Computed values

| formula | system | method | remark | result |
|---|---|---|---|---|
| a-InGaZnO4 (cooling rate 270 K/ps) | Ga atom (with a share of the trapped electrons; neighbours O at 1.86, 1.87 and 1.90 Å; nearest metal Ga at 2.37 Å; 4.18 Å from the defect) at interstitial H (charge -1; as a hydroxyl; nearest metals Ga at 2.3 Å, Ga at 2.6 Å, In at 2.9 Å, Ga at 2.9 Å and Zn at 3.0 Å) | DFT-r2SCAN | a learned potential made the glass; metals trap two of the electrons, and in HSE06 such forms are almost never as stable as charge +1; includes a lasting rearrangement of the glass | gain of s electrons in the atom's sphere (relative to the same atom without the defect) 0.09 |
| α-quartz SiO2 | F incorporated on the O sublattice neighboring As incorporated on the Si sublattice, charge -1, spin 1/2, about C1 symmetry, nucleus: O with 1 Si at 1.58 Å and 1 As at 1.90 Å, part of the defect, 1.9 Å from the atom with the most spin | r2SCAN on HSE06 geometries | this charge is never the stable one | quadrupole coupling eQVzz/h of ¹⁷O -3.63 MHz; net spin on the atom (in its Voronoi cell) 0.079 electrons |